Computed values

Crystal; Symmetry; System; Functional; Remark; Result
beta-Si3N4; -; Hf(Si)-C(Si), in its lowest form at each charge; r2SCAN meta-GGA; not checked against measurements; "relaxation volume (charge -1, Fermi level at the valence band top) 6.3 Å³; relaxation volume (charge -1, Fermi level at the conduction band bottom) 4.0 Å³"
4H-SiC; -; N(i)-N(i), in its lowest form at each charge; HSE06 hybrid DFT; not checked against measurements; "relaxation volume (charge 0) 18.3 Å³; slope of the formation energy with tensile biaxial strain in the (001) plane (charge 0) -502 meV/%; slope of the formation energy with tensile strain under uniaxial stress along [100] (charge 0, minimum over orientations) -387 meV/%; slope of the formation energy with tensile strain under uniaxial stress along [100] (charge 0, maximum over orientations) -87 meV/%"
alpha-Al2O3; -; Si(Al)-Ca(Al), in its lowest form at each charge; DD-r2SCAN; not checked against measurements; "relaxation volume (charge 0) 8.5 Å³; slope of the formation energy with tensile biaxial strain in the (001) plane (charge 0) -304 meV/%; slope of the formation energy with tensile strain under uniaxial stress along [100] (charge 0) -107 meV/%"
CoSi2; No. 225; interstitial argon diffusion, at rest Ar takes a site of Co and pushes that atom out, at the highest saddle for diffusion in three dimensions, Ar next to 8 Si and 2 Co, host Co displaced off the lattice sites; r2SCAN meta-GGA; rough, from a coarse k-mesh; relaxation volume 31.9 Å³
wurtzite AlN; P63mc; Be on Al's site next to Ti on Al's site, in its lowest form at each charge; HSE06 hybrid DFT; not checked against measurements; "relaxation volume (charge +1, Fermi level at the valence band top) 0.9 Å³; relaxation volume (charge +1, Fermi level at the conduction band bottom) 7.9 Å³; slope of the formation energy with tensile biaxial strain in the (001) plane (charge +1, Fermi level at the valence band top) 81 meV/%; slope of the formation energy with tensile strain under uniaxial stress along [100] (charge +1, Fermi level at the valence band top, minimum over orientations) 28 meV/%; slope of the formation energy with tensile strain under uniaxial stress along [100] (charge +1, Fermi level at the valence band top, maximum over orientations) 30 meV/%"
alpha-quartz GeO2; -; Ga(i), in the lowest form on its migration path; HSE06 hybrid DFT; "a rival form or path lies close; not checked against measurements"; "relaxation volume (charge +3, Fermi level at the valence band top) -1.5 Å³; relaxation volume (charge +3, Fermi level at the conduction band bottom) 25.4 Å³"
zincblende GaAs; No. 216; Te(As)-Ga(As), in its lowest form at each charge; r2SCAN meta-GGA; -; "relaxation volume (charge -1, Fermi level at the valence band top) 17.5 Å³; relaxation volume (charge -1, Fermi level at the conduction band bottom) -0.2 Å³; slope of the formation energy with tensile biaxial strain in the (001) plane (charge -1, Fermi level at the valence band top, minimum over orientations) -92 meV/%; slope of the formation energy with tensile biaxial strain in the (001) plane (charge -1, Fermi level at the valence band top, maximum over orientations) -87 meV/%; slope of the formation energy with tensile strain under uniaxial stress along [110] (charge -1, Fermi level at the valence band top, minimum over orientations) -46 meV/%; slope of the formation energy with tensile strain under uniaxial stress along [110] (charge -1, Fermi level at the valence band top, maximum over orientations) -42 meV/%"
Ta4N3; No. 139; interstitial carbon diffusion, on the way C takes a site of N and pushes that atom out, at the highest saddle for diffusion within the (001) plane, C next to 5 Ta, host N displaced off the lattice sites; r2SCAN meta-GGA; rough, from a coarse k-mesh; relaxation volume 8.2 Å³
monoclinic HfO2; No. 14; Ta(Hf)-S(O), in its lowest form at each charge; HSE06 hybrid DFT; not checked against measurements; relaxation volume (charge 0) 2.7 Å³
β-Ga2O3; C2/m; Ti on Ga's site next to Zn on Ga's site, in its lowest form at each charge; r2SCAN meta-GGA; not checked against measurements; "relaxation volume (charge 0) 4.7 Å³; slope of the formation energy with tensile biaxial strain in the (001) plane (charge 0) -73 meV/%; slope of the formation energy with tensile strain under uniaxial stress along [100] (charge 0) -16 meV/%"
rocksalt TiN; No. 225; V(Ti)-Mn(Ti), in the lowest form on its migration path; r2SCAN meta-GGA; "a rival form or path lies close; not checked against measurements"; relaxation volume -2.2 Å³
diamond-cubic Ge; Fd-3m; S on Ge's site next to interstitial O, in its lowest form at each charge; HSE06 hybrid DFT; -; "relaxation volume (charge 0) 15.3 Å³; slope of the formation energy with tensile biaxial strain in the (001) plane (charge 0, minimum over orientations) -98 meV/%; slope of the formation energy with tensile biaxial strain in the (001) plane (charge 0, maximum over orientations) -81 meV/%; slope of the formation energy with tensile strain under uniaxial stress along [110] (charge 0, minimum over orientations) -137 meV/%; slope of the formation energy with tensile strain under uniaxial stress along [110] (charge 0, maximum over orientations) 41 meV/%"